crystal	space group	functional	magnesium phonon band centre [cm⁻¹]	vanadium phonon band centre [cm⁻¹]	oxygen phonon band centre [cm⁻¹]
MgV4O10	Amm2	r2SCAN+U	303	368	446